DFT results

Formula  Symmetry  Case  Theory  Remark  Density of states within about 0.4 eV of the Fermi energy [states/eV per atom]
cubic Sc₂Ni₆B  Fm3̄m  Al atom occupying a B lattice site (Al_B), 1/4 substitution  r²SCAN+SOC  doubtful: the average over energy may be far from the value at the Fermi level itself, and can even change the other way  0.498